{"compound": "CoNiS2", "space_group": "R-3m", "method": "HSE", "theoretical bandgap energy [eV]": 0.0}
{"compound": "Sn3Rh3Zr3Li2Na", "space_group": "Imm2", "system": "pressurized to 9 GPa", "method": "r2SCAN+rVV10+SOC", "average volume per atom [Å³/atom]": 16}